DFT results

ZnIn2SnAs4 (I-42m) / r2SCAN+rVV10 / mass density 5.58 g/cm^3 / energy relative to competing phases 6 meV per atom / cohesive energy 3.13 eV per atom
La<sub>2</sub>Ge<sub>2</sub>Se (#166) / r2SCAN+D4 / mass density 6.46 g/cm^3 / energy relative to competing phases 7 meV per atom / electronic density of states at the Fermi level N(E<sub>F</sub>) 0.39 per eV per atom
CaPtGa<sub>4</sub> (#63) / r2SCAN / mass density 7.70 g/cm^3 / energy relative to competing phases 34 meV per atom / cohesive energy 3.80 eV per atom / electronic density of states at the Fermi level N(E<sub>F</sub>) 0.28 per eV per atom
Ge<sub>3</sub>AsTe<sub>6</sub> (#11) / r2SCAN+D4 / mass density 6.02 g/cm^3 / energy relative to competing phases 85 meV per atom / electronic density of states at the Fermi level N(E<sub>F</sub>) 0.30 per eV per atom
Ga<sub>2</sub>GeO<sub>5</sub> (#58) / r2SCAN+rVV10 / mass density 4.98 g/cm^3 / energy relative to competing phases 37 meV per atom / cohesive energy 5.06 eV per atom [expt.: density = 4.98 g/cm³]
Ag<sub>3</sub>SbTe<sub>3</sub> (#148) / r2SCAN+rVV10 / mass density 7.24 g/cm^3 / energy relative to competing phases 36 meV per atom / cohesive energy 2.89 eV per atom
WMn<sub>2</sub>B<sub>4</sub> (#71) / PBEsol / mass density 9.60 g/cm^3 / energy relative to competing phases 15 meV per atom / electronic density of states at the Fermi level N(E<sub>F</sub>) 0.32 per eV per atom
Ag<sub>7</sub>Sn (#187) / PBEsol / mass density 10.46 g/cm^3 / energy relative to competing phases 0 meV per atom / electronic density of states at the Fermi level N(E<sub>F</sub>) 0.26 per eV per atom
Ca<sub>2</sub>BiScO<sub>6</sub> (#14) / r2SCAN / mass density 5.56 g/cm^3 / energy relative to competing phases -25 meV per atom / cohesive energy 5.44 eV per atom
perovskite NdRhO3 (Pnma) / HSE06 / mass density 8.15 g/cm^3 / energy relative to competing phases -97 meV per atom
Ir<sub>3</sub>Cu (#221) / r2SCAN / mass density 19.36 g/cm^3 / energy relative to competing phases 217 meV per atom / cohesive energy 6.10 eV per atom / electronic density of states at the Fermi level N(E<sub>F</sub>) 1.33 per eV per atom
cadmium metagermanate ilmenite (#148) / rev-vdW-DF2 / mass density 6.70 g/cm^3 / energy relative to competing phases 6 meV per atom [expt.: CdGeO3 (diopside type, C2/c): density = 5.7 g/cm³ (direct density measurement)]